* Au2P3 (C2/m), neutral interstitial nitrogen, 30-atom cell: PBEsol calculated energy of the lowest unoccupied state relative to the highest occupied state 0.000 eV
* Ge3Si6C (Cm), neutral interstitial hydrogen, 30-atom cell: PBEsol calculated energy of the lowest unoccupied state relative to the highest occupied state 0.000 eV
* Cd3Hg2Se2Te3 (Cm), In substituting for Hg (next to 4 Te), 1 in 6: WC calculated energy of the lowest unoccupied state relative to the highest occupied state 0.000 eV
* Mo4SeTe7 (P3m1), antimony-on-tellurium substitution (site 3 of 7), 1 in 21: r²SCAN+rVV10 calculated energy of the lowest unoccupied state relative to the highest occupied state 0.000 eV
* Ge5Si (P-3m1), indium-on-germanium substitution (site 3 of 5), 3.33% In: BLYP calculated energy of the lowest unoccupied state relative to the highest occupied state 0.000 eV
* Cs2RbTaO8 (I-42m), nitrogen-on-oxygen substitution (7-fold site), 1 in 16: HSE06+D3(BJ) calculated energy of the lowest unoccupied state relative to the highest occupied state 3.320 eV, total spin magnetic moment of the cell 1 Bohr magnetons, maximum local spin moment 0.337 Bohr magnetons
* Ga2AsSb (P3m1), silicon-on-antimony substitution, 1 in 9: r2SCAN calculated energy of the lowest unoccupied state relative to the highest occupied state 0.000 eV
* c-BAs, neutral arsenic-site vacancy, 54-atom cell: HSE06 calculated energy of the lowest unoccupied state relative to the highest occupied state 0.000 eV, maximum local spin moment 0.097 Bohr magnetons
* marcasite-type RuP2 (Pnnm), germanium-on-phosphorus substitution, 25% Ge: WC calculated energy of the lowest unoccupied state relative to the highest occupied state 0.000 eV
* CaB6 (Pm-3m), neutral calcium-site vacancy, 56-atom cell: PBE calculated energy of the lowest unoccupied state relative to the highest occupied state 0.000 eV
* Al5GaNP2As3 (Cm), tin-on-phosphorus substitution (site 2 of 2), 1 in 6: LDA calculated energy of the lowest unoccupied state relative to the highest occupied state 0.000 eV
* PtSiS (P213), neutral silicon-site vacancy, 24-atom cell: r²SCANh calculated energy of the lowest unoccupied state relative to the highest occupied state 0.902 eV
* Cd2HgTe3 (P3m1), Ga substituting for Cd (site 2 of 2), 25% Ga: WC calculated energy of the lowest unoccupied state relative to the highest occupied state 0.000 eV
* BiSbSeTe2 (R3m), iodine-on-tellurium substitution (next to 3 Bi), under +1.5% of biaxial strain in the (0001) plane, 7.14% I: r²SCAN+D4 calculated energy of the lowest unoccupied state relative to the highest occupied state 0.000 eV
* HgZnO2 (P3m1): PBEsol calculated energy of the lowest unoccupied state relative to the highest occupied state 0.000 eV, calculated largest eigenvalue gap in the neighborhood of the Fermi level 0.351 eV
* Ge2SSe (Pmn21), Li substituting for Ge (next to 3 S), 25% Li: r2SCAN calculated energy of the lowest unoccupied state relative to the highest occupied state 0.000 eV
* Mg2TiGeO6 (R3), bismuth-on-magnesium substitution (site 1 of 2), 1 in 8: r2SCAN calculated energy of the lowest unoccupied state relative to the highest occupied state 0.000 eV
* ZnIn2S4, lithium-on-zinc substitution in a sheet, 1 in 4: PBEsol (remark: doubtful: the moment doesn't fit the electron count, so bands are partly filled on this k-mesh) calculated energy of the lowest unoccupied state relative to the highest occupied state 0.000 eV
* In2Ga2AlSb5 (R3m), germanium-on-aluminum substitution, 1 in 4: r²SCAN+D3(BJ)-ATM calculated energy of the lowest unoccupied state relative to the highest occupied state 0.000 eV
* InGa3Se4 (P3m1), neutral selenium-site vacancy (site 4 of 4), 32-atom cell: HSE06@PBE calculated energy of the lowest unoccupied state relative to the highest occupied state 0.616 eV
* beta-Ge3N4, carbon-on-nitrogen substitution (site 2 of 2), 1 in 16: PBE0@PBE calculated energy of the lowest unoccupied state relative to the highest occupied state 2.783 eV, total spin magnetic moment of the cell 1 Bohr magnetons, maximum local spin moment 0.247 Bohr magnetons
* MoSSe (P63mc), neutral sulfur-site vacancy, 24-atom cell: optB88-vdW calculated energy of the lowest unoccupied state relative to the highest occupied state 0.121 eV
* SnGeSi6 (P-42m): LDA calculated energy of the lowest unoccupied state relative to the highest occupied state 0.046 eV
* Ge4SSe3 (Pm), antimony-on-germanium substitution (site 1 of 4), 12.5% Sb: PW91 calculated energy of the lowest unoccupied state relative to the highest occupied state 0.000 eV
* GaAlN2 (P3m1), zinc-on-aluminum substitution (site 2 of 3), 16.7% Zn: r2SCAN calculated energy of the lowest unoccupied state relative to the highest occupied state 0.000 eV
* KRbAu2 (Fm-3m), barium-on-rubidium substitution, 25% Ba: r²SCAN+rVV10 calculated energy of the lowest unoccupied state relative to the highest occupied state 0.000 eV
* In2AlAs2Sb (P3m1), under -1.6% of biaxial strain in the (0001) plane (on the ordered crystal's own axes): HSE06 calculated energy of the lowest unoccupied state relative to the highest occupied state 0.198 eV
* InAlBN3 (Cm), silicon-on-nitrogen substitution (site 1 of 6), 8.33% Si: PBEsol calculated energy of the lowest unoccupied state relative to the highest occupied state 0.000 eV
* Co4GeSi3 (R3), platinum-on-cobalt substitution (next to 6 Co, 1 Ge and 6 Si), 25% Pt: SCAN calculated energy of the lowest unoccupied state relative to the highest occupied state 0.000 eV
* Ge11Si (P1): r2SCAN calculated energy of the lowest unoccupied state relative to the highest occupied state 0.161 eV
* RbSn2AsBr2 (P-6m2), selenium-on-bromine substitution, 1 in 8: HSE06 calculated energy of the lowest unoccupied state relative to the highest occupied state 0.000 eV
* InAlAsBi (Pmm2), neutral indium on the aluminum site, 32-atom cell: PBEsol calculated energy of the lowest unoccupied state relative to the highest occupied state 0.000 eV